Task: estimate the HISS result for CdGeO6Te (11-20) (P312, No. 149) (5.1 Å thick).
Answer: calculated E_g^dir 3.986 eV

Q: What does HSE06 give for ordered Mg0.5Hg0.5Te (100) (Pmn21, No. 31) (6.9 Å thick)?
A: The calculated E_g^dir is 2.222 eV.

Q: What does HSE06 give for the (110) surface of SrHN (I4mm) (13.2 Å film)?
A: The calculated E_g^dir is 1.868 eV.

Q: What does MVS give for FrH5Rb4 (100) (Immm, No. 71) (6.4 Å thick)?
A: The calculated E_g^dir is 2.814 eV.

Q: What does LDA give for W2Mo3S9Se (Cm)?
A: The calculated E_g^dir is 1.520 eV.

Task: estimate the HSE06 result for the (110) surface of RbHgF2Br (P21/m) (7.8 Å film).
Answer: calculated E_g^dir 4.010 eV

Q: What does rev-vdW-DF2 give for Lu2O5Zr (110) (Cmcm, No. 63) (7.6 Å thick)?
A: The calculated E_g^dir is 3.531 eV.

Task: estimate the r2SCAN result for Al2BaTe4 (P4/nbm, No. 125).
Answer: calculated E_g^dir 2.041 eV